First-principles data

The (O_i + Ge_Zr) complex in monoclinic zirconium oxide [P21/c] (energetically preferred configuration in each charge state) was studied in HSE06 hybrid DFT (remark: not checked against measurements), where its transition level above the valence band top at a hydrostatic volume change of -1.5% (0/-2) equals 2.444 eV, its transition level above the valence band top at a hydrostatic volume change of +1.5% (0/-2) equals 2.595 eV, its transition level above the valence band top at -2% biaxial strain in the (001) plane (0/-2) equals 2.482 eV, its transition level above the valence band top at +2% biaxial strain in the (001) plane (0/-2) equals 2.650 eV, its transition level above the valence band top at -1% strain under uniaxial stress along [100] (0/-2) equals 2.506 eV and its transition level above the valence band top at +1% strain under uniaxial stress along [100] (0/-2) equals 2.526 eV. A neutral Ge atom on Si's site in H-terminated Si(001)-(2×1) under +1.5% in-plane strain (A = 2.44 nm² per surface cell) was studied in r2SCAN+rVV10 (remark: this method missed its lab check), where its segregation energy from the ninth atomic layer to the top atomic layer (negative if favourable) equals 0.10 eV, its segregation energy from the ninth atomic layer to the second atomic layer (negative if favourable) equals -0.02 eV, its segregation energy from the ninth atomic layer to the third atomic layer (between the dimer rows) (negative if favourable) equals -0.04 eV, its segregation energy from the ninth atomic layer to the third atomic layer (under a dimer row) (negative if favourable) equals 0.03 eV, its segregation energy from the ninth atomic layer to the fourth atomic layer (between the dimer rows) (negative if favourable) equals -0.04 eV and its segregation energy from the ninth atomic layer to the fourth atomic layer (under a dimer row) (negative if favourable) equals 0.04 eV. AlCl3 on β-Si3N4(10-10) with surface coverages of 4.5 NH2/nm² and 4.5 NH/nm² (undissociated, 0.76 molecules/nm²) was studied in ωB97M-V//r2SCAN+rVV10 (remark: not checked against measurements), where its adsorption energy (against half a free Al2Cl6 molecule) equals -2.07 eV. gaseous Sn(SH) (name: (sulfanyl)tin) was studied in ωB97M-V//ωB97X-D3(BJ), where its Sn 5p share of the extra electron's orbital in the relaxed anion equals 90 %, its S 3p share of the extra electron's orbital in the relaxed anion equals 8 % and its root-mean-square radius of the extra electron's orbital in the relaxed anion equals 2.2 Å.